First-principles data

With r²SCAN with half a core hole, we obtain for an O atom (neighbours Ga at 1.86 Å (which has 4 O), In at 2.19 Å (6 O), In at 2.36 Å (6 O), In at 2.54 Å (6 O)) in amorphous mixed oxide of indium, gallium and zinc in the atomic proportions 3:2:1 (defect-free, melt-quenched sample 8, broadened by 1 eV, energy scale aligned to the experimental peak of ZnO) (remark: not checked against measurements; a learned potential made the glass) an O K-edge absorption cross section at the 1st of 3 peaks of 0.93 Mb, an O K-edge absorption cross section at the 2nd of 3 peaks of 1.30 Mb and a maximum cross-section of the 3rd of 3 peaks in the O K-edge absorption spectrum of 0.46 Mb.
With r²SCAN with half a core hole, we obtain for an O atom (neighbours In at 2.09 Å (which has 5 O), In at 2.14 Å (6 O), In at 2.18 Å (6 O), In at 2.31 Å (6 O)) in amorphous mixed oxide of indium, gallium and zinc in the atomic proportions 3:1:1 (defect-free, melt-quenched sample 7, broadened by 1 eV, energy scale aligned to the experimental peak of ZnO) (remark: not checked against measurements; a learned potential made the glass) an O K-edge absorption cross section at the 1st of 2 peaks of 1.17 Mb and an O K-edge absorption cross section at the 2nd of 2 peaks of 1.03 Mb.
With r²SCAN with a full core hole, we obtain for an O atom (neighbours Zn at 1.89 Å (which has 4 O), In at 2.06 Å (6 O), In at 2.11 Å (6 O)) in low-density a-InGaZnO₄ model with ρ = 5.53 g·cm⁻³ (defect-free, melt-quenched sample 8, broadened by 1 eV, energy scale aligned to the experimental peak of ZnO) (remark: not checked against measurements; a learned potential made the glass) an O K-edge absorption cross section at the 1st of 2 peaks of 1.06 Mb and an O K-edge absorption cross section at the 2nd of 2 peaks of 0.81 Mb.
With r²SCAN with a full core hole, we obtain for an O atom (of a hydroxyl; neighbours Zn at 2.08 Å (which has 4 O), Zn at 2.08 Å (4 O), In at 2.17 Å (6 O); H at 0.987 Å; 0.99 Å from the defect) at interstitial H (charge +1; as a hydroxyl; nearest metals Zn at 2.5 Å, Zn at 2.5 Å, In at 2.6 Å, In at 2.7 Å and In at 2.8 Å) in amorphous In-Ga-Zn oxide (In:Ga:Zn = 1:3:2) (1 eV broadening, energy scale calibrated to ZnO's measured peak) (remark: not checked against measurements; a learned potential made the glass) an O K-edge absorption cross section at the 1st of 2 peaks of 1.42 Mb and an O K-edge absorption cross section at the 2nd of 2 peaks of 1.26 Mb.
With r²SCAN with a full core hole, we obtain for an O atom (neighbours Zn at 1.98 Å (which has 4 O), In at 2.15 Å (5 O), In at 2.16 Å (5 O), Zn at 2.20 Å (5 O)) in amorphous In-Zn oxide (In:Zn = 1:1) (defect-free, quenched sample 6, 1 eV broadening, energy scale calibrated to ZnO's measured peak) (remark: not checked against measurements; a learned potential made the glass) an O K-edge absorption cross section at the 1st of 2 peaks of 0.69 Mb and an O K-edge absorption cross section at the 2nd of 2 peaks of 1.02 Mb.
Calculations on an O atom (neighbours Ga at 1.82 Å (which has 4 O), Zn at 1.91 Å (4 O), Zn at 2.04 Å (4 O)) in a-Ga-Zn-O (cation ratio Ga:Zn = 1:1) (defect-free, melt-quenched sample 7, broadened by 1 eV, energy scale aligned to the experimental peak of ZnO) with r²SCAN with half a core hole (remark: not checked against measurements; a learned potential made the glass) yield an O K-edge absorption cross section at the 1st of 2 peaks of 1.33 Mb and an O K-edge absorption cross section at the 2nd of 2 peaks of 0.49 Mb.
Calculations on an O atom (neighbours Zn at 1.97 Å (which has 4 O), Zn at 2.01 Å (5 O), Zn at 2.01 Å (4 O), In at 2.21 Å (5 O)) in a-In-Zn-O (cation ratio In:Zn = 1:5) (defect-free, melt-quenched sample 4, broadened by 1 eV, energy scale aligned to the experimental peak of ZnO) with r²SCAN with a full core hole (remark: not checked against measurements; a learned potential made the glass) yield an O K-edge absorption cross section at the 1st of 3 peaks of 0.84 Mb, an O K-edge absorption cross section at the 2nd of 3 peaks of 0.87 Mb and a maximum cross-section of the 3rd of 3 peaks in the O K-edge absorption spectrum of 0.66 Mb.
With r²SCAN with half a core hole, we obtain for an O atom (neighbours Ga at 1.84 Å (which has 4 O), In at 2.08 Å (6 O), In at 2.17 Å (6 O)) in amorphous In-Ga-Zn oxide (In:Ga:Zn = 2:1:3) (defect-free, quenched sample 6, 1 eV broadening, energy scale calibrated to ZnO's measured peak) (remark: not checked against measurements; a learned potential made the glass) an O K-edge absorption cross section at the 1st of 2 peaks of 1.25 Mb and an O K-edge absorption cross section at the 2nd of 2 peaks of 1.02 Mb.